Computed values

With HSE06+D3(BJ), we obtain for HfSnS₂Te₂ in P3m1 (remark: without LO-TO splitting) a highest phonon wavenumber at q = 0 (without LO–TO splitting) of 313 1/cm.
With MACE-MPA-0 (machine-learned potential), we obtain for W₅Ru₃ in Pm (remark: without LO-TO splitting) a highest phonon wavenumber at q = 0 (without LO–TO splitting) of 177 1/cm.